am-InGaZnO4, O atom (bonded to 3 In and 1 Ga; 3.99 Å from the defect) at interstitial H (charge -1; as a hydroxyl; nearest metals Ga at 2.4 Å, In at 2.5 Å, In at 2.7 Å, In at 2.9 Å and In at 3.1 Å) / HSE06 on r2SCAN geometries (remark: such values missed their lab check; a learned potential made the glass; metals trap two of the electrons, and in HSE06 such forms are almost never as stable as charge +1; includes a lasting rearrangement of the glass) / quadrupole coupling C_Q of ¹⁷O 2.64 MHz